| formula | symmetry | case | functional | remark | result |
|---|---|---|---|---|---|
| amorphous InGaZnO4 (cooled at 270 K/ps) | - | O atom (bonded to 2 In, 1 Ga and 1 Zn at 1.94 to 2.24 Å), defect-free, quenched sample 3 | LAK on r2SCAN geometries | such values missed their lab check; a learned potential made the glass | ¹⁷O QCC (C_Q) -1.45 MHz |
| anatase TiO2 | I41/amd | Br on O's site | r2SCAN with HSE06 band edges | a further charge may be stable; this method missed its lab check | maximum stable charge state, q_max 7 e; lowest stable net charge 0.00 e |